Simulation summary

With r2SCAN, we obtain for Ag₂AuSn₄ [#12] a G of 18.6 GPa, an E-modulus of 51.3 GPa, a Poisson ratio (ν) of 0.38, a crystal density of 8.98 g cm⁻³, a B of 67.9 GPa and a universal anisotropy of 0.58.

With r2SCAN, we obtain for Y₆Ru₅Zn [#65] a zz component of the Zn electric-field-gradient tensor in its principal axis system of 0.76 ×10²¹ V/m², a Zn quadrupolar asymmetry parameter ηQ of 0.27, a magnitude of the Zn quadrupole coupling constant of 2.26 MHz and a highest pure quadrupole resonance frequency of zinc of 0.667 MHz.

With r2SCAN, we obtain for CoIr [#187] an enthalpy of formation of 0.01 eV atom⁻¹.

Calculations on HfTiMo [Amm2] with r2SCAN yield a minimum titanium–molybdenum bond distance d_min of 2.57 Å, a NN Mo–Mo separation of 2.60 Å and a minimum hafnium–titanium bond distance d_min of 3.06 Å.

Calculations on CuAs₂O₆ [#15] with r2SCAN+U yield a mean Cu Bader volume of 9.1 Å³, a mean As Bader volume of 7.5 Å³ and a mean O Bader volume of 14.9 Å³.

Calculations on Ta₂P₅ [#62] with r2SCAN yield a perceptual lightness L* of 73, an a* (CIELAB colour) of 1, a yellowness (b*) of 0.00 and a C* (CIELAB color) of 1.

Calculations on Pd8AuBi2 [C2/m] with r2SCAN yield a real permittivity ε′ at 633 nm of -7.2 and an imaginary permittivity ε″ at 633 nm of 21.

With r2SCAN+U, we obtain for La₂MgMnO₆ [#148] a crystal density of 6.45 g cm⁻³.